Calculations on CaIrO3 (space group I4/mcm, tetragonal) with DFT-PBE yield a DOS within ~0.2 eV of E_F of 0.502 states/eV per atom.